Simulation summary

With HSE06 ΔSCF on r²SCAN+rVV10 geometries, we obtain for a surface F atom (bonded to Hf; 0.5 Å below the adsorbate-free surface's top heavy atom) beside intact adsorbed MoF6 on F-terminated m-HfO2(-111) (18.3 F nm⁻²) (surface coverage 0.76 nm⁻²) (remark: its lab check passed, but had no case like this; the surface is metastable, as it has a lower form; a bond of the surface opens) a F 1s core-level binding energy (CLBE, from the surface's pre-adsorption vacuum level, aligned to one measured peak) of 691.19 eV.
With r²SCAN ΔSCF on r²SCAN+rVV10 geometries, we obtain for an F atom (bonded to 3 Pd of the surface; one of 2 alike) of reacted F2 (split into 2 × F (on Pd)) on bare Pd(111) (coverage 0.95 per nm²) (remark: its lab check passed, but had no case like this; other products may be lower) a F 1s core-level binding energy relative to EF (calibrated against one experimental peak) of 681.99 eV.
Calculations on an F atom (bonded to Ge of the surface; F-surface Ge 1.80 Å) of reacted ClF3 (split into ClF (with no bond to the surface) and 2 × F (on Ge)) on Ge(100)-(2×1), with one OH and one H on each dimer, and every OH on the same side of the row (coverage 0.78 per nm²) with r²SCAN ΔSCF on r²SCAN+rVV10 geometries (remark: other products may be lower) yield a F 1s core-level binding energy (CLBE, from the surface's pre-adsorption vacuum level, aligned to one measured peak) of 689.35 eV.
Calculations on an F atom (bonded to 3 Mg of the surface) of reacted WF6 (split into F5OW (with O from the slab, with no bond to the surface) and F (on Mg)) on OH-terminated MgO(111) with a bridging OH density of 13.1 nm⁻² (surface coverage 1.09 nm⁻²) with PBEsol ΔSCF on r²SCAN+rVV10 geometries (remark: its lab check passed, but had no case like this; other products may be lower) yield a F 1s core-level binding energy (CLBE, from the surface's pre-adsorption vacuum level, aligned to one measured peak) of 687.51 eV.
With HSE06 ΔSCF, we obtain for an added F atom (bonded to 1 Si at 1.68 Å and 1 Ga at 2.09 Å with an angle of 120°; 1.0 Å into the amorphous SiO2 from the interface at the Ga face (0001) of GaN) at an O vacancy with added F (charge 0; spin moment 1 μB; 1.0 Å into the amorphous SiO2 from the interface at the Ga face (0001) of GaN) in a stack of SiO2 on polar GaN surfaces (remark: atoms' shifts narrowly missed their lab check; one small model of the interface; the mean of any spin-split line) a F 1s BE referenced to the GaN VBM (calibrated to a single experimental peak) of 684.60 eV.
With HSE06 ΔSCF on r²SCAN+rVV10 geometries, we obtain for an F atom (in C5HF6O2; bonded to C; 1.6 Å above the adsorbate-free surface's top heavy atom; one of 2 alike) of reacted hexafluoroacetylacetone (enol) (split into C5HF6O2 (on Y) and H (on O)) on fluorinated bixbyite Y2O3(111), with 3.1 bridging F per nm² (coverage 0.52 per nm²) (remark: its lab check passed, but had no case like this; other products may be lower) a F 1s core-level binding energy (CLBE, from the surface's pre-adsorption vacuum level, aligned to one measured peak) of 693.64 eV.
Calculations on an F atom (bonded to Si of the surface; F-surface Si 1.58 Å) of reacted CF4 (split into CF2 (on N) and 2 × F (on Si)) on clean (0001) surface of β-Si3N4 (surface coverage 0.67 nm⁻²) with r²SCAN ΔSCF on r²SCAN+rVV10 geometries (remark: its lab check passed, but had no case like this; the surface is metastable, as it has a lower form; other products may be lower) yield a F 1s core-level binding energy (CLBE, from the surface's pre-adsorption vacuum level, aligned to one measured peak) of 691.06 eV.
Calculations on an F atom (in F4Mo; bonded to Mo, and to Ga of the surface) of the adsorbed product of the step O-H* + O-MoF5* → (O)2MoF4* + HF (earlier: MoF6 binds at O-H and loses F as HF) on non-crystalline InGaZnO4 carrying 6.9 OH per nm² of surface (surface coverage 0.86 nm⁻²) with r²SCAN ΔSCF on r²SCAN+rVV10 geometries (remark: its lab check passed, but had no case like this; one small patch, and a learned potential made the glass; the surface is metastable, as it has a lower form; the product may have lower forms) yield a F 1s core-level binding energy (CLBE, from the surface's pre-adsorption vacuum level, aligned to one measured peak) of 690.34 eV.